compound; case; functional; remark; mean S-Ge ICOHP for added S bonded to 2 Ge [eV]; mean sulfur–germanium bond order (ICOBI) for added sulfur bound to 2 Ge
initially bare rutile GeO2(110), after replacing 3.7 O per nm² by S; 1.07 nm² cell; r2SCAN+rVV10; "a rebuilt layer, which a real surface needn't reach; from a provisional projection; sensitive to the slab's thickness"; -6.30; 0.91